First-principles data

tetragonal RbMg4P2Bi [P4/mmm, #123]
functional: PBEsol
E_f: -0.48 eV atom⁻¹